First-principles data

## Cs₂GeCl₅Br [I4mm, #107]
r2SCAN results
bulk modulus B: 12 GPa

## Hf3Zr3GaBi2 [P-62m]
MACE-MPA-0 (machine-learned potential) results
bulk modulus B: 104 GPa